{"compound": "ScTa3C4", "space_group": "Cmmm", "system": "(201) surface", "method": "r²SCAN", "workfunction [eV]": 3.47}